{"formula": "orthorhombic Ag5InSn2", "sg": "Pmm2, No. 25", "case": "at 1 GPa", "xc": "PBE", "calculated band gap [eV]": 0.00}